DD-PBE0 predicts that F on O's site in amorphous InGaZnO4 (cooled at 3 K/ps) (at an O site originally bonded to Zn at 1.96 Å, Ga at 2.02 Å, In at 2.19 Å, In at 2.26 Å) (remark: a learned potential made the glass; not checked against measurements; one site in one model) has a reaction energy of filling the O vacancy (negative if favourable) (from ½F2, charge 0 when empty and +1 when filled, Fermi level at the conduction band minimum) of -4.45 eV and a reaction energy of filling the O vacancy (negative if favourable) (from ½F2, charge +2 when empty and +1 when filled, Fermi level at the conduction band minimum) of -4.59 eV.